Relaxed structures from a DFT study of the reaction O-Zr(NMe2)2(OH)* + H2O → O-Zr(NMe2)(OH)2* + HNMe2 (co-reactant's ligand exchange; following O-H* + Zr(NMe2)4 → O-Zr(NMe2)3* + HNMe2 and then O-Zr(NMe2)3* + H2O → O-Zr(NMe2)2(OH)* + HNMe2; the grafted Zr is bonded to one O and one OH of the surface) on α-cristobalite SiO2(101) with 4.9 single silanols per nm²

They can include metastable forms, forms that only their symmetry keeps from distorting, and reference structures, such as a clean host or a free molecule. Many lattices were held, and may come from another functional. Learned potentials proposed many of the starting structures, and made any amorphous part.

A slab (4 C, 30 H, 2 N, 66 O, 32 Si and 1 Zr atoms), relaxed in r2SCAN+rVV10 with the first 40 atoms held:
135
Lattice="12.8567 0 0 -2.0524 12.6918 0 0 0 25" pbc="T T F"
H 7.08 2.814 6
H 3.353 5.987 6
H -0.375 9.16 6
H 8.755 12.333 6
H 1.73 0.184 6.474
H 10.859 3.357 6.474
H 7.132 6.53 6.474
H 3.405 9.703 6.474
O 5.86 1.102 7.332
O 2.133 4.275 7.332
O 11.262 7.448 7.332
O 7.535 10.621 7.332
Si 6.589 2.542 7.355
Si 2.862 5.715 7.355
Si -0.866 8.888 7.355
Si 8.264 12.061 7.355
Si 2.254 0.294 7.843
O 9.266 0.518 7.774
Si 11.383 3.467 7.843
O 5.539 3.691 7.774
Si 7.656 6.64 7.843
O 1.812 6.864 7.774
Si 3.929 9.813 7.843
O 10.942 10.037 7.774
O 0 2.816 7.898
O 9.129 5.989 7.898
O 5.402 9.162 7.898
O 1.675 12.335 7.898
Si 5.232 0.017 8.345
O 2.383 1.84 8.29
Si 1.505 3.19 8.345
O 11.512 5.013 8.29
Si 10.634 6.363 8.345
O 7.785 8.186 8.29
Si 6.907 9.536 8.345
O 4.058 11.358 8.29
O 7.806 2.577 8.414
O 4.078 5.75 8.414
O 0.351 8.923 8.414
O 9.48 12.096 8.414
Si 9.109 1.721 8.853
O 10.407 2.679 8.866
Si 5.377 4.89 8.854
O 6.678 5.851 8.865
Si 1.65 8.064 8.85
O 2.955 9.018 8.867
Si 10.783 11.237 8.856
O -0.776 12.196 8.865
O 5.225 0.682 9.813
O 1.52 3.855 9.809
O 10.658 7.008 9.823
O 6.899 10.18 9.83
O 5.195 4.304 10.348
O 1.446 7.468 10.337
O 8.952 1.146 10.36
O 10.604 10.654 10.354
O 0.086 2.184 11.236
O 9.157 5.375 11.23
O 1.733 11.713 11.231
Si 4.543 0.451 11.258
Si 0.854 3.613 11.251
Si 9.971 6.776 11.258
O 5.461 8.54 11.286
Si 6.253 9.954 11.288
O 3.544 1.662 11.619
O -0.187 4.811 11.569
O 8.967 7.999 11.581
O 5.241 11.16 11.66
Si 9.436 1.393 11.889
Si 5.653 4.517 11.887
Si 1.914 7.697 11.869
Si 11.098 10.87 11.886
O 3.383 7.064 12.118
O -0.293 10.258 12.145
O 10.898 0.793 12.193
O 9.527 2.964 12.243
O 7.128 3.915 12.156
O 5.783 6.094 12.231
O 2.069 9.261 12.214
O -1.653 12.44 12.243
O 5.752 0.484 12.343
Si 12.463 1.144 12.392
O 2.013 3.671 12.366
Si 8.67 4.325 12.372
O 11.118 6.78 12.4
Si 4.923 7.448 12.358
O 7.43 9.982 12.398
Si 1.264 10.66 12.39
Si -0.407 5.919 12.732
Si 8.753 9.112 12.74
Si 5.022 12.352 12.728
O 8.368 0.617 12.839
Si 3.302 2.776 12.793
O 4.603 3.758 12.846
O 0.858 6.925 12.824
O 10.03 10.098 12.838
O -0.1 1.811 13.848
O 8.908 5.006 13.837
O 1.611 11.302 13.808
O 5.1 8.076 13.865
H 0.837 1.814 14.124
O -0.749 5.183 14.146
O 2.916 2.115 14.196
H 9.823 4.972 14.157
H 6.015 8.197 14.16
O 8.391 8.379 14.152
O 4.658 11.748 14.217
H -0.332 4.329 14.313
H 8.75 7.495 14.296
H 6.173 1.647 14.492
H 3.623 1.615 14.826
H 3.812 8.969 14.789
H 5.316 11.67 14.919
H -0.46 11.52 15.234
C 5.814 1.872 15.497
H 5.589 2.948 15.522
O 3.276 9.388 15.493
Zr 2.547 11.617 15.576
N 4.622 1.086 15.824
H 6.636 1.691 16.208
H 3.865 9.438 16.262
C -0.422 11.303 16.304
H -0.926 10.34 16.477
N 0.952 11.273 16.779
H -1.003 12.077 16.829
O 4.11 11.367 16.892
H 3.876 2.688 16.993
C 4.054 1.606 17.072
H 3.105 1.115 17.291
H 4.367 12.002 17.565
H 4.728 1.447 17.929
C 1.009 11.001 18.202
H 0.527 10.041 18.441
H 2.045 10.955 18.545
H 0.488 11.78 18.78

A slab (4 C, 30 H, 2 N, 66 O, 32 Si and 1 Zr atoms), relaxed in r2SCAN+rVV10 with the first 40 atoms held:
135
Lattice="12.8567 0 0 -2.0524 12.6918 0 0 0 25" pbc="T T F"
H 7.08 2.814 6
H 3.353 5.987 6
H -0.375 9.16 6
H 8.755 12.333 6
H 1.73 0.184 6.474
H 10.859 3.357 6.474
H 7.132 6.53 6.474
H 3.405 9.703 6.474
O 5.86 1.102 7.332
O 2.133 4.275 7.332
O 11.262 7.448 7.332
O 7.535 10.621 7.332
Si 6.589 2.542 7.355
Si 2.862 5.715 7.355
Si -0.866 8.888 7.355
Si 8.264 12.061 7.355
Si 2.254 0.294 7.843
O 9.266 0.518 7.774
Si 11.383 3.467 7.843
O 5.539 3.691 7.774
Si 7.656 6.64 7.843
O 1.812 6.864 7.774
Si 3.929 9.813 7.843
O 10.942 10.037 7.774
O 0 2.816 7.898
O 9.129 5.989 7.898
O 5.402 9.162 7.898
O 1.675 12.335 7.898
Si 5.232 0.017 8.345
O 2.383 1.84 8.29
Si 1.505 3.19 8.345
O 11.512 5.013 8.29
Si 10.634 6.363 8.345
O 7.785 8.186 8.29
Si 6.907 9.536 8.345
O 4.058 11.358 8.29
O 7.806 2.577 8.414
O 4.078 5.75 8.414
O 0.351 8.923 8.414
O 9.48 12.096 8.414
Si 1.652 8.069 8.842
Si 10.782 11.24 8.849
Si 9.111 1.72 8.855
O 10.405 2.683 8.863
Si 5.373 4.886 8.857
O 6.676 5.846 8.865
O 2.957 9.021 8.869
O -0.772 12.192 8.864
O 5.246 0.693 9.808
O 1.524 3.884 9.787
O 10.635 6.989 9.837
O 6.905 10.16 9.838
O 5.154 4.282 10.337
O 1.446 7.514 10.348
O 10.597 10.654 10.343
O 8.99 1.132 10.362
Si 4.559 0.458 11.248
O 0.108 2.204 11.217
Si 0.88 3.631 11.237
O 1.798 11.682 11.18
O 9.154 5.383 11.301
Si 9.981 6.775 11.298
O 5.507 8.499 11.328
Si 6.293 9.914 11.308
O 3.537 1.631 11.619
O -0.167 4.826 11.552
O 9.002 8.014 11.643
O 5.257 11.111 11.673
Si 9.478 1.386 11.892
Si 5.63 4.449 11.877
Si 1.935 7.678 11.871
Si -1.74 10.899 11.858
O 7.113 3.829 12.068
O 3.408 7.075 12.113
O -0.268 10.265 12.08
O 10.948 0.817 12.228
O 9.531 2.956 12.242
O 5.785 6.024 12.225
O -1.6 12.464 12.197
O 5.772 0.463 12.338
O 2.06 3.712 12.316
O 2.069 9.244 12.333
Si 1.267 10.685 12.343
Si 12.524 1.172 12.397
Si 8.625 4.289 12.38
O 11.151 6.765 12.418
Si 4.97 7.395 12.395
O 7.473 9.978 12.408
Si -0.379 5.898 12.743
Si 5.049 12.336 12.698
O 8.405 0.581 12.825
Si 3.267 2.73 12.832
O 0.886 6.921 12.84
Si 8.817 9.147 12.793
O 10.082 10.148 12.846
O 4.612 3.683 12.86
O 0.035 1.826 13.836
O 1.621 11.352 13.755
O 8.706 4.892 13.887
O 5.262 7.923 13.906
H 2.568 9.175 14.027
H 1.009 1.863 14.053
O 2.833 2.056 14.182
H 9.582 5.116 14.223
O -0.646 5.152 14.161
O 4.677 11.745 14.214
H -0.312 4.25 14.258
O 8.667 8.514 14.276
H 6.085 1.752 14.416
H 7.892 7.961 14.424
H 4.585 8.456 14.35
H 5.411 11.501 14.788
O 2.979 9.254 14.923
H 3.866 1.5 15.142
H -0.4 11.79 15.075
C 5.866 1.871 15.477
H 2.507 8.631 15.49
Zr 2.579 11.572 15.511
H 5.733 2.942 15.667
N 4.632 1.137 15.824
H 6.71 1.507 16.07
C -0.427 11.444 16.109
H -1.01 10.514 16.155
N 0.923 11.248 16.632
H -0.96 12.201 16.703
O 3.909 11.166 16.901
C 4.187 1.51 17.181
H 4.169 2.602 17.282
H 3.183 1.124 17.353
H 4.568 10.657 17.372
H 4.864 1.096 17.934
C 0.882 10.886 18.037
H 0.299 9.965 18.19
H 1.89 10.734 18.426
H 0.397 11.674 18.632

A slab (4 C, 30 H, 2 N, 66 O, 32 Si and 1 Zr atoms), relaxed in r2SCAN+rVV10 with the first 40 atoms held:
135
Lattice="12.8567 0 0 -2.0524 12.6918 0 0 0 25" pbc="T T F"
H 7.08 2.814 6
H 3.353 5.987 6
H -0.375 9.16 6
H 8.755 12.333 6
H 1.73 0.184 6.474
H 10.859 3.357 6.474
H 7.132 6.53 6.474
H 3.405 9.703 6.474
O 5.86 1.102 7.332
O 2.133 4.275 7.332
O 11.262 7.448 7.332
O 7.535 10.621 7.332
Si 6.589 2.542 7.355
Si 2.862 5.715 7.355
Si -0.866 8.888 7.355
Si 8.264 12.061 7.355
Si 2.254 0.294 7.843
O 9.266 0.518 7.774
Si 11.383 3.467 7.843
O 5.539 3.691 7.774
Si 7.656 6.64 7.843
O 1.812 6.864 7.774
Si 3.929 9.813 7.843
O 10.942 10.037 7.774
O 0 2.816 7.898
O 9.129 5.989 7.898
O 5.402 9.162 7.898
O 1.675 12.335 7.898
Si 5.232 0.017 8.345
O 2.383 1.84 8.29
Si 1.505 3.19 8.345
O 11.512 5.013 8.29
Si 10.634 6.363 8.345
O 7.785 8.186 8.29
Si 6.907 9.536 8.345
O 4.058 11.358 8.29
O 7.806 2.577 8.414
O 4.078 5.75 8.414
O 0.351 8.923 8.414
O 9.48 12.096 8.414
Si 1.654 8.067 8.847
Si 9.112 1.722 8.855
O 10.406 2.684 8.865
Si 5.375 4.886 8.859
O 6.675 5.85 8.865
O 2.956 9.023 8.868
Si 10.781 11.238 8.854
O -0.773 12.19 8.866
O 5.227 0.682 9.813
O 1.507 3.885 9.787
O 10.655 7.005 9.826
O 6.887 10.174 9.834
O 5.181 4.285 10.345
O 1.479 7.492 10.349
O 10.579 10.655 10.349
O 8.988 1.144 10.366
O 0.091 2.217 11.236
Si 0.853 3.651 11.236
O 9.104 5.409 11.229
O 1.718 11.738 11.226
Si 4.517 0.492 11.253
Si 9.951 6.79 11.255
O 5.442 8.557 11.32
Si 6.239 9.969 11.292
O -0.21 4.843 11.53
O 3.523 1.703 11.587
O 8.967 8.035 11.563
O 5.23 11.182 11.655
Si 9.454 1.424 11.898
Si 5.609 4.488 11.896
Si 1.898 7.709 11.89
Si 11.066 10.899 11.878
O -0.324 10.278 12.127
O 9.51 3.001 12.224
O 7.098 3.911 12.165
O 5.745 6.077 12.204
O 3.373 7.137 12.232
O -1.67 12.464 12.219
O 5.728 0.504 12.346
O 10.915 0.862 12.268
O 2.029 3.764 12.316
O 2.016 9.279 12.284
Si 12.499 1.195 12.424
Si 8.633 4.346 12.366
O 11.084 6.776 12.414
Si 4.942 7.45 12.397
O 7.418 10.007 12.401
Si 1.215 10.709 12.379
Si -0.431 5.916 12.721
Si 8.742 9.135 12.73
Si 5.012 12.39 12.706
O 8.364 0.645 12.827
Si 3.235 2.771 12.824
O 0.824 6.94 12.822
O 10.012 10.125 12.847
O 4.577 3.735 12.868
O 8.875 5.022 13.835
O 1.572 11.334 13.805
O 0.033 1.844 13.854
O 5.236 8.036 13.907
H 1.016 1.886 14.053
O -0.748 5.154 14.125
H 6.176 8.112 14.144
O 8.368 8.378 14.132
H 2.626 9.167 14.062
O 2.791 2.074 14.156
H 9.789 4.967 14.154
O 4.672 11.792 14.215
H -0.315 4.302 14.276
H 8.755 7.505 14.275
H 6.045 1.718 14.494
H 3.953 8.909 14.798
H 5.402 11.649 14.828
O 3.064 9.303 14.924
H 3.821 1.408 15.132
H -0.414 11.757 15.202
C 5.786 1.804 15.549
Zr 2.584 11.448 15.553
N 4.553 1.046 15.831
H 5.636 2.868 15.767
H 6.612 1.43 16.162
H -0.997 10.406 16.203
C -0.416 11.34 16.211
N 0.941 11.11 16.685
O 3.994 11.186 16.907
H -0.941 12.048 16.87
C 4.046 1.408 17.169
H 3.053 0.983 17.311
H 3.985 2.498 17.266
H 4.617 10.72 17.463
H 4.712 1.019 17.945
C 0.943 10.648 18.059
H 0.363 9.719 18.161
H 1.961 10.459 18.403
H 0.484 11.393 18.728

A slab (4 C, 28 H, 2 N, 65 O, 32 Si and 1 Zr atoms), relaxed in r2SCAN+rVV10 with the first 40 atoms held:
132
Lattice="12.8567 0 0 -2.0524 12.6918 0 0 0 25" pbc="T T F"
H 7.08 2.814 6
H 3.353 5.987 6
H -0.375 9.16 6
H 8.755 12.333 6
H 1.73 0.184 6.474
H 10.859 3.357 6.474
H 7.132 6.53 6.474
H 3.405 9.703 6.474
O 5.86 1.102 7.332
O 2.133 4.275 7.332
O 11.262 7.448 7.332
O 7.535 10.621 7.332
Si 6.589 2.542 7.355
Si 2.862 5.715 7.355
Si -0.866 8.888 7.355
Si 8.264 12.061 7.355
Si 2.254 0.294 7.843
O 9.266 0.518 7.774
Si 11.383 3.467 7.843
O 5.539 3.691 7.774
Si 7.656 6.64 7.843
O 1.812 6.864 7.774
Si 3.929 9.813 7.843
O 10.942 10.037 7.774
O 0 2.816 7.898
O 9.129 5.989 7.898
O 5.402 9.162 7.898
O 1.675 12.335 7.898
Si 5.232 0.017 8.345
O 2.383 1.84 8.29
Si 1.505 3.19 8.345
O 11.512 5.013 8.29
Si 10.634 6.363 8.345
O 7.785 8.186 8.29
Si 6.907 9.536 8.345
O 4.058 11.358 8.29
O 7.806 2.577 8.414
O 4.078 5.75 8.414
O 0.351 8.923 8.414
O 9.48 12.096 8.414
Si 9.108 1.721 8.852
O 10.408 2.678 8.865
Si 5.378 4.891 8.854
O 6.679 5.849 8.865
Si 1.651 8.063 8.852
O 2.954 9.021 8.866
Si 10.78 11.238 8.853
O -0.775 12.193 8.866
O 5.229 0.69 9.811
O 1.526 3.839 9.819
O 10.659 7.009 9.821
O 6.903 10.172 9.832
O 5.193 4.307 10.35
O 1.465 7.461 10.339
O 10.572 10.66 10.348
O 8.945 1.146 10.357
O 0.082 2.172 11.242
O 9.173 5.361 11.223
O 1.737 11.709 11.2
Si 4.544 0.448 11.251
Si 0.858 3.597 11.262
Si 9.975 6.769 11.256
O 5.461 8.532 11.296
Si 6.256 9.941 11.288
O 3.536 1.648 11.623
O -0.173 4.802 11.581
O 8.963 7.985 11.582
O 5.246 11.153 11.647
Si 9.424 1.383 11.888
Si 5.658 4.522 11.887
Si 1.929 7.697 11.874
Si 11.079 10.862 11.875
O 7.133 3.915 12.146
O -0.307 10.241 12.08
O 10.886 0.775 12.181
O 5.783 6.093 12.245
O 3.395 7.078 12.152
O 2.062 9.267 12.203
O 5.745 0.489 12.345
O 9.526 2.952 12.251
Si 1.239 10.655 12.343
O -1.661 12.427 12.252
Si 12.448 1.129 12.391
O 2.009 3.638 12.391
Si 8.675 4.319 12.369
O 11.125 6.777 12.394
Si 4.939 7.459 12.403
O 7.434 9.976 12.399
Si -0.399 5.92 12.733
Si 8.75 9.097 12.742
Si 5.009 12.339 12.714
O 8.352 0.608 12.831
Si 3.319 2.765 12.795
O 4.612 3.748 12.842
O 0.864 6.927 12.823
O 10.031 10.08 12.838
O 8.911 5.01 13.829
O 1.536 11.315 13.764
O -0.133 1.798 13.852
O 5.158 8.086 13.895
H 0.797 1.806 14.138
O 2.956 2.106 14.214
H 9.822 4.97 14.157
O -0.745 5.195 14.152
H 6.082 8.119 14.186
O 8.395 8.362 14.154
O 4.605 11.737 14.193
H -0.329 4.343 14.327
H 8.746 7.473 14.288
H 5.143 11.075 14.645
H 6.298 1.51 14.687
H 3.63 1.595 14.803
H -0.32 12.253 15.4
Zr 2.477 11.56 15.506
C 5.845 1.784 15.64
H 5.57 2.846 15.573
N 4.661 0.969 15.927
H -1.086 10.774 16.002
H 4.011 9.385 16.248
O 3.776 10.314 16.313
C -0.407 11.596 16.273
H 6.61 1.689 16.425
N 0.895 11.095 16.685
H 3.75 2.566 16.979
C 4.01 1.507 17.126
H -0.887 12.174 17.078
H 3.094 0.958 17.35
H 0.131 9.401 17.685
C 0.807 10.252 17.857
H 4.667 1.449 18.006
H 1.793 9.862 18.118
H 0.417 10.808 18.723

A slab (2 C, 23 H, 1 N, 66 O, 32 Si and 1 Zr atoms), relaxed in r2SCAN+rVV10 with the first 40 atoms held:
125
Lattice="12.8567 0 0 -2.0524 12.6918 0 0 0 25" pbc="T T F"
H 7.08 2.814 6
H 3.353 5.987 6
H -0.375 9.16 6
H 8.755 12.333 6
H 1.73 0.184 6.474
H 10.859 3.357 6.474
H 7.132 6.53 6.474
H 3.405 9.703 6.474
O 5.86 1.102 7.332
O 2.133 4.275 7.332
O 11.262 7.448 7.332
O 7.535 10.621 7.332
Si 6.589 2.542 7.355
Si 2.862 5.715 7.355
Si -0.866 8.888 7.355
Si 8.264 12.061 7.355
Si 2.254 0.294 7.843
O 9.266 0.518 7.774
Si 11.383 3.467 7.843
O 5.539 3.691 7.774
Si 7.656 6.64 7.843
O 1.812 6.864 7.774
Si 3.929 9.813 7.843
O 10.942 10.037 7.774
O 0 2.816 7.898
O 9.129 5.989 7.898
O 5.402 9.162 7.898
O 1.675 12.335 7.898
Si 5.232 0.017 8.345
O 2.383 1.84 8.29
Si 1.505 3.19 8.345
O 11.512 5.013 8.29
Si 10.634 6.363 8.345
O 7.785 8.186 8.29
Si 6.907 9.536 8.345
O 4.058 11.358 8.29
O 7.806 2.577 8.414
O 4.078 5.75 8.414
O 0.351 8.923 8.414
O 9.48 12.096 8.414
Si 9.109 1.72 8.85
Si 1.648 8.062 8.848
Si 10.779 11.238 8.848
O 10.408 2.677 8.865
Si 5.378 4.893 8.854
O 6.681 5.848 8.865
O 2.953 9.018 8.868
O -0.773 12.191 8.866
O 5.253 0.666 9.826
O 1.549 3.835 9.822
O 10.649 7.012 9.823
O 6.923 10.148 9.841
O 8.947 1.132 10.349
O 1.428 7.45 10.325
O 10.557 10.66 10.336
O 5.186 4.323 10.354
O 0.118 2.15 11.225
O 1.788 11.668 11.221
Si 4.595 0.406 11.275
Si 0.894 3.573 11.267
O 9.217 5.357 11.257
Si 10.005 6.771 11.281
O 5.484 8.506 11.319
Si 6.305 9.897 11.308
O -0.134 4.771 11.606
O 8.996 7.977 11.645
O 3.584 1.599 11.663
O 5.3 11.123 11.661
Si 1.949 7.647 11.842
Si -1.748 10.854 11.844
Si 9.462 1.372 11.866
Si 5.691 4.521 11.882
O 3.414 7.003 12.033
O -0.286 10.188 11.981
O 10.922 0.741 12.129
O 7.161 3.884 12.083
O 9.568 2.937 12.225
O 2.103 9.216 12.193
O -1.593 12.418 12.222
O 5.813 6.079 12.286
Si 1.245 10.584 12.306
O 5.782 0.421 12.388
Si 12.48 1.099 12.362
O 2.048 3.589 12.398
Si 8.695 4.292 12.367
O 11.186 6.769 12.385
Si 4.929 7.428 12.408
O 7.47 9.931 12.427
Si -0.362 5.898 12.749
Si 5.082 12.311 12.722
O 8.399 0.606 12.829
Si 3.372 2.747 12.799
O 4.659 3.727 12.843
O 0.913 6.894 12.834
Si 8.819 9.104 12.803
O 10.079 10.114 12.841
O -0.139 1.766 13.831
O 1.458 11.196 13.773
O 8.832 4.918 13.858
O 5.132 8.003 13.902
H 0.77 1.725 14.168
O 3.033 2.116 14.248
H 9.726 5.095 14.18
O -0.695 5.186 14.174
O 4.768 11.667 14.217
H -0.366 4.288 14.306
O 8.709 8.464 14.284
H 8.019 7.808 14.427
H 4.516 8.595 14.384
H 5.282 10.894 14.492
H 3.725 1.64 14.758
Zr 2.605 11.405 15.357
O 4.951 0.67 15.638
O 3.734 9.706 15.565
H 5.726 1.23 15.725
H 0.917 9.242 15.926
H 3.552 9.084 16.276
H -0.52 10.018 16.596
C 0.554 9.852 16.764
N 1.277 11.111 16.852
H 0.667 9.254 17.68
H -0.271 12.183 17.795
H 3.398 0.21 17.932
C 0.798 11.958 17.923
H 0.917 11.477 18.905

A slab (2 C, 23 H, 1 N, 66 O, 32 Si and 1 Zr atoms), relaxed in r2SCAN+rVV10 with the first 40 atoms held:
125
Lattice="12.8567 0 0 -2.0524 12.6918 0 0 0 25" pbc="T T F"
H 7.08 2.814 6
H 3.353 5.987 6
H -0.375 9.16 6
H 8.755 12.333 6
H 1.73 0.184 6.474
H 10.859 3.357 6.474
H 7.132 6.53 6.474
H 3.405 9.703 6.474
O 5.86 1.102 7.332
O 2.133 4.275 7.332
O 11.262 7.448 7.332
O 7.535 10.621 7.332
Si 6.589 2.542 7.355
Si 2.862 5.715 7.355
Si -0.866 8.888 7.355
Si 8.264 12.061 7.355
Si 2.254 0.294 7.843
O 9.266 0.518 7.774
Si 11.383 3.467 7.843
O 5.539 3.691 7.774
Si 7.656 6.64 7.843
O 1.812 6.864 7.774
Si 3.929 9.813 7.843
O 10.942 10.037 7.774
O 0 2.816 7.898
O 9.129 5.989 7.898
O 5.402 9.162 7.898
O 1.675 12.335 7.898
Si 5.232 0.017 8.345
O 2.383 1.84 8.29
Si 1.505 3.19 8.345
O 11.512 5.013 8.29
Si 10.634 6.363 8.345
O 7.785 8.186 8.29
Si 6.907 9.536 8.345
O 4.058 11.358 8.29
O 7.806 2.577 8.414
O 4.078 5.75 8.414
O 0.351 8.923 8.414
O 9.48 12.096 8.414
Si 9.109 1.721 8.85
Si 1.648 8.062 8.848
Si 10.778 11.239 8.846
O 10.409 2.677 8.866
Si 5.378 4.893 8.856
O 6.681 5.848 8.865
O 2.952 9.019 8.868
O -0.772 12.19 8.867
O 5.252 0.669 9.825
O 1.55 3.832 9.822
O 10.647 7.011 9.824
O 6.927 10.147 9.842
O 8.949 1.133 10.349
O 1.43 7.453 10.326
O 10.551 10.66 10.333
O 5.187 4.325 10.356
O 0.122 2.147 11.227
O 1.794 11.665 11.217
Si 4.596 0.407 11.273
Si 0.898 3.57 11.269
O 9.222 5.351 11.26
Si 10.007 6.767 11.284
O 5.491 8.499 11.319
Si 6.308 9.891 11.307
O -0.131 4.766 11.608
O 3.583 1.593 11.67
O 8.998 7.972 11.652
O 5.3 11.115 11.658
Si 1.951 7.644 11.845
Si -1.752 10.852 11.84
Si 9.465 1.368 11.868
Si 5.692 4.518 11.885
O 3.417 7.005 12.037
O -0.289 10.185 11.972
O 10.926 0.739 12.131
O 7.163 3.883 12.084
O 9.568 2.932 12.233
O 2.101 9.215 12.199
O -1.591 12.414 12.222
O 5.812 6.075 12.295
Si 1.24 10.581 12.292
O 5.787 0.418 12.382
Si 12.484 1.097 12.364
O 2.05 3.584 12.402
Si 8.697 4.289 12.371
O 11.19 6.768 12.385
Si 4.933 7.427 12.413
O 7.473 9.929 12.427
Si 5.085 12.304 12.717
O 8.403 0.597 12.828
Si 3.373 2.742 12.808
O 4.663 3.72 12.844
Si -0.359 5.894 12.751
O 0.916 6.889 12.835
Si 8.821 9.102 12.807
O 10.081 10.111 12.842
O -0.133 1.758 13.835
O 1.438 11.204 13.762
O 8.834 4.917 13.86
O 5.136 8.007 13.905
H 0.776 1.724 14.17
H 9.727 5.089 14.186
O -0.695 5.183 14.175
O 4.758 11.665 14.211
O 3.037 2.11 14.255
H -0.355 4.291 14.315
O 8.71 8.47 14.29
H 8.016 7.821 14.442
H 4.526 8.604 14.387
H 5.272 10.9 14.507
H 3.735 1.645 14.777
Zr 2.58 11.405 15.331
H 5.793 1.16 15.462
O 4.967 0.691 15.609
O 3.752 9.738 15.596
H -0.5 10.554 15.704
H 3.496 9.088 16.257
C -0.189 10.729 16.736
N 1.208 11.112 16.783
H -0.829 11.517 17.157
H -0.374 9.809 17.309
C 1.685 11.391 18.123
H 2.742 11.694 18.109
H 1.126 12.214 18.591
H 1.607 10.509 18.777

A slab (2 C, 23 H, 1 N, 66 O, 32 Si and 1 Zr atoms), relaxed in r2SCAN+rVV10 with the first 40 atoms held:
125
Lattice="12.8567 0 0 -2.0524 12.6918 0 0 0 25" pbc="T T F"
H 7.08 2.814 6
H 3.353 5.987 6
H -0.375 9.16 6
H 8.755 12.333 6
H 1.73 0.184 6.474
H 10.859 3.357 6.474
H 7.132 6.53 6.474
H 3.405 9.703 6.474
O 5.86 1.102 7.332
O 2.133 4.275 7.332
O 11.262 7.448 7.332
O 7.535 10.621 7.332
Si 6.589 2.542 7.355
Si 2.862 5.715 7.355
Si -0.866 8.888 7.355
Si 8.264 12.061 7.355
Si 2.254 0.294 7.843
O 9.266 0.518 7.774
Si 11.383 3.467 7.843
O 5.539 3.691 7.774
Si 7.656 6.64 7.843
O 1.812 6.864 7.774
Si 3.929 9.813 7.843
O 10.942 10.037 7.774
O 0 2.816 7.898
O 9.129 5.989 7.898
O 5.402 9.162 7.898
O 1.675 12.335 7.898
Si 5.232 0.017 8.345
O 2.383 1.84 8.29
Si 1.505 3.19 8.345
O 11.512 5.013 8.29
Si 10.634 6.363 8.345
O 7.785 8.186 8.29
Si 6.907 9.536 8.345
O 4.058 11.358 8.29
O 7.806 2.577 8.414
O 4.078 5.75 8.414
O 0.351 8.923 8.414
O 9.48 12.096 8.414
Si 1.649 8.063 8.849
Si 10.778 11.238 8.848
Si 9.109 1.72 8.85
O 10.408 2.678 8.865
Si 5.377 4.892 8.854
O 6.68 5.848 8.865
O 2.952 9.02 8.867
O -0.773 12.191 8.866
O 5.255 0.667 9.826
O 1.547 3.839 9.819
O 10.64 7.009 9.826
O 6.923 10.157 9.837
O 8.952 1.13 10.349
O 5.181 4.313 10.349
O 1.443 7.456 10.331
O 10.556 10.66 10.336
O 0.118 2.157 11.225
O 1.787 11.67 11.219
Si 4.592 0.409 11.272
Si 0.891 3.58 11.264
O 9.214 5.364 11.277
Si 10.005 6.777 11.291
O 5.493 8.507 11.312
Si 6.305 9.903 11.302
O -0.135 4.778 11.602
O 3.583 1.602 11.658
O 9 7.986 11.662
O 5.291 11.122 11.659
Si -1.748 10.857 11.844
Si 9.467 1.372 11.867
Si 5.691 4.509 11.876
Si 1.957 7.654 11.852
O -0.287 10.191 11.982
O 10.927 0.744 12.137
O 7.16 3.868 12.07
O 3.425 7.02 12.059
O 9.57 2.937 12.223
O 2.103 9.224 12.205
O -1.589 12.422 12.217
O 5.821 6.07 12.266
Si 1.242 10.591 12.308
O 5.78 0.421 12.387
Si 12.486 1.104 12.363
O 2.048 3.598 12.391
Si 8.689 4.287 12.373
O 11.191 6.777 12.389
Si 4.953 7.425 12.405
O 7.47 9.95 12.419
Si 5.082 12.316 12.714
O 8.402 0.604 12.828
Si 3.366 2.749 12.796
O 4.659 3.724 12.843
Si -0.357 5.902 12.751
O 0.92 6.896 12.836
Si 8.814 9.122 12.81
O 10.081 10.121 12.847
O -0.124 1.767 13.832
O 1.449 11.218 13.771
O 8.803 4.892 13.872
O 5.2 7.99 13.898
H 0.794 1.756 14.147
O 3.016 2.112 14.238
H 9.686 5.109 14.198
O -0.684 5.184 14.174
O 4.772 11.666 14.215
H -0.367 4.282 14.298
O 8.67 8.505 14.298
H 4.607 8.607 14.379
H 7.888 7.966 14.464
H 5.318 10.918 14.497
H 3.71 1.612 14.737
Zr 2.657 11.365 15.32
O 4.892 0.67 15.556
H 5.667 1.235 15.618
O 3.825 9.699 15.556
H 0.28 12.382 15.961
H 3.562 9.011 16.175
H -0.646 11.053 16.661
C 0.247 11.68 16.807
N 1.459 10.873 16.873
H 0.111 12.283 17.715
H 0.609 9.218 17.868
H 2.374 9.367 18.009
C 1.439 9.934 17.966
H 1.321 10.442 18.935
